First-principles data

Task: estimate the DFT-HSE06 result for a missing oxygen atom near the interface of o-Hf0.5Zr0.5O2(100) on a-Al2O3 (0.0 Å from interface 1 on the amorphous Al2O3 side) (remark: one site in one model; one charge is only metastable; the glass itself may hold the carrier; this method missed its lab check).
Answer: defect charge transition energy (-1/-2) above the valence band edge of orthorhombic Hf0.5Zr0.5O2 5.73 eV

Q: What does DFT-HSE06 give for an O vacancy with 2 Al in place of Hf and Zr beside it near the interface of orthorhombic Hf0.5Zr0.5O2(100) on amorphous SiO2 (offset 0.3 Å from interface no. 1 toward the interior of the orthorhombic Hf0.5Zr0.5O2) (remark: one site in one model; a metastable level; involves a charge at which the stack's own anions bond to each other; this method missed its lab check)?
A: The defect charge transition energy (+2/+1) above the valence band edge of orthorhombic Hf0.5Zr0.5O2 is 1.90 eV.